Calculated properties

We ran dielectric-dependent range-separated hybrid r2SCAN on isolated bismuth adatom on an unsupported 2H-WSe$_{2}$ monolayer and found that its q at E$_{F}$ = E$_{VBM}$ + E$_{g}$/2 is 0.00 e, its highest thermodynamically stable charge state is 1 e and its lowest stable charge state is 0.00 e.
When a pair of substitutional Cl atoms on adjacent top and bottom S sites in freestanding monolayer 2H-MoS$_{2}$ is calculated with dielectric-dependent range-separated hybrid r2SCAN, the q at E$_{F}$ = E$_{VBM}$ + E$_{g}$/2 is 1 e, the highest thermodynamically stable charge state is 2 e and the lowest stable charge state is -1 e.
When isolated yttrium adatom on an unsupported 2H-MoTe$_{2}$ monolayer is calculated with dielectric-dependent range-separated hybrid r2SCAN (remark: a further charge may be stable), the q at E$_{F}$ = E$_{VBM}$ + E$_{g}$/2 is 1 e, the highest thermodynamically stable charge state is 2 e and the lowest stable charge state is -1 e.
When Pd on S's site in free-standing monolayer 2H-WS2 is calculated with r2SCAN+rVV10, the q at E$_{F}$ = E$_{VBM}$ + E$_{g}$/2 is 0.00 e.
We ran r2SCAN+rVV10 on the Ag adatom defect in free-standing monolayer h-BN and found that its q at E$_{F}$ = E$_{VBM}$ + E$_{g}$/2 is 0.00 e.